crystal	symmetry	system	theory	defect formation energy [eV]
MnCoB2	I-4m2	neutral B vacancy (site 2 of 2), 32-atom cell, from the pure elements	PET-OMat-S (machine-learned potential)	1.64